1. KRh2P2(1 0 0) slab [I4/mmm, tetragonal], 3.9 Å film: DFT (PBEsol) calculated band gap 0.00 eV
2. RbMgMnCl6(1 0 0) slab [C2, monoclinic], 6.5 Å film: r2SCAN+rVV10 net magnetic moment 0.44 μB/atom
3. Cu2In2Sb [C2/m], (100) surface, 4.3 Å film: TASK work function 4.54 eV
4. Ni3Si [Pm-3m]: DFT (PBEsol) density of states within about 0.4 eV of the Fermi level 0.632 states/eV per atom, shear modulus (Hill average) 117.8 GPa, Young's modulus (Hill average) 303.4 GPa, elastic constant C11 351.0 GPa, elastic constant C12 182.4 GPa, elastic constant C44 147.3 GPa; vs measured: Young's modulus = 139.3 GPa
5. Fe5Pt2PdNi2(1 1 0) slab [Pmmm, orthorhombic], 8.5 Å film: DFT (PBEsol) surface energy 2.15 J/m2
6. RbCrSe2 [R-3m], (11-20) surface, 3.8 Å film: HISS largest spin moment on one atom 3.241 μB
7. BaOsF6(11-20) slab [R-3, rhombohedral], 3.7 Å film: HISS (remark: doubtful: it includes the strain energy of another functional's geometry) surface energy 0.20 J/m2
8. Hf2Ti2SnS10 [C2/m, monoclinic], nanosheet, 2 layers: r2SCAN+D3(BJ) mean electron effective mass 0.55 m_e
9. Au3Ag2Bi3 [P63/mcm], In substituting for Ag, 1 in 8: hybrid DFT (HSE06) density of states within about 0.4 eV of the Fermi level 0.322 states/eV per atom
10. La2ScPt3Si4 [P-4m2, tetragonal], neutral platinum-on-silicon antisite defect (Pt_Si) (site 2 of 3), 30-atom cell, from the pure elements: optB88-vdW (remark: doubtful: it includes the strain energy of another functional's geometry) formation energy 1.14 eV
11. Hf3P [Cmcm, orthorhombic], neutral hafnium vacancy defect (Vac_Hf) (10-fold site), 24-atom cell: DFT (r2SCAN) density of states within about 0.4 eV of the Fermi level 0.674 states/eV per atom
12. Ba2Au3Sn4Bi [P-4m2, tetragonal], neutral barium vacancy defect (Vac_Ba), 30-atom cell, from the pure elements: optB88-vdW (remark: doubtful: it includes the strain energy of another functional's geometry) formation energy 1.83 eV
13. ordered Sb2S0.5Te2.5 [Pm, monoclinic], tellurium-site bromine (Br_Te) (site 2 of 5), 1 in 20: optB88-vdW (remark: doubtful: it includes the strain energy of another functional's geometry) substitution energy -0.77 eV
14. Y2IrNi(0 1 0) slab [P21/m, monoclinic], 8.1 Å film: TM work function 3.45 eV
15. Gd2CoAl4Ge2(1 0 1) slab [I4/mmm, tetragonal], 8.0 Å film: DFT (PBEsol) surface energy 1.59 J/m2
16. HfZrCGe [P-6m2, hexagonal], neutral carbon vacancy defect (Vac_C), 32-atom cell: optB88-vdW density of states within about 0.4 eV of the Fermi level 0.445 states/eV per atom
17. Zr4N3O [Cmmm, orthorhombic]: DFT (r2SCAN) elastic Debye temperature 607.3 K
18. niobium monosulfide [P3m1, trigonal], niobium-site bismuth (Bi_Nb), 1 in 18: hybrid DFT (HSE06) density of states within about 0.4 eV of the Fermi level 0.506 states/eV per atom
19. Cu4Zn5 [I4/mmm, tetragonal], zinc-site mercury (Hg_Zn) (next to 6 Cu and 6 Zn), 1 in 15: DFT (r2SCAN) substitution energy 0.86 eV
20. Rb2AgRhCl6, (10-10) film, about 12 Å thick (on the ordered crystal's own axes), with K for the outermost Rb: hybrid DFT (HSE06) calculated smallest direct gap 3.036 eV
21. LaAu2GaSn(1 0 0) slab [P4/nmm, tetragonal], 4.5 Å film: hybrid DFT (HSE06) calculated band gap 0.00 eV
22. uranium oxysulfide(1 0 0) slab [P4/nmm, tetragonal], 9.4 Å film: TASK (remark: doubtful) work function 4.20 eV
23. Sr2Ti2Bi2OF2 [I4/mmm, tetragonal]: DFT (r2SCAN) volume 20.3 Å³/atom
24. Ti4NiGaN2(11-20) slab [P-6m2, hexagonal], 5.9 Å film: r2SCAN+rVV10 work function 3.31 eV
25. Ba6Pt2Au(10-10) slab [P-31m, trigonal], 13.7 Å film: WC work function 1.10 eV
26. Bi3TeSe3(0 1 0) slab [P21/m, monoclinic], 6.1 Å film: DFT (PBEsol) work function 4.53 eV
27. MgNiN [P4/mmm], (110) surface, 6.6 Å film: DFT (PBEsol) calculated band gap 0.00 eV
28. Y8Sb3Te4 [C2/m]: SCAN+rVV10 density of states within about 0.4 eV of the Fermi level 0.459 states/eV per atom
29. rhodium triarsenide [Im-3, cubic], rhodium-site iron (Fe_Rh), 1 in 8: mBEEF calculated gap between filled and empty levels 0.000 eV
30. Rh2Co3Ni(11-20) slab [P3m1, trigonal], 5.1 Å film: DFT (r2SCAN) density of states within about 0.2 eV of the Fermi level 0.938 states/eV per atom, spin polarisation near the Fermi level -60.73 %, largest spin moment on one atom 2.158 μB
31. Hf5S7Se3, As substituting for S (site 6 of 7) in a sheet, 1 in 14: r2SCAN+rVV10 (remark: doubtful) net spin moment of the cell 0.333 μB, largest spin moment on one atom 0.069 μB
32. chalcopyrite copper gallium diselenide, selenium-site arsenic (As_Se), 1 in 16: DFT (r2SCAN) lattice constant a 5.591 Å, lattice constant c 11.16 Å, mean distance from the doped site to its 4 nearest neighbours 2.365 Å, change in volume per atom -0.071 %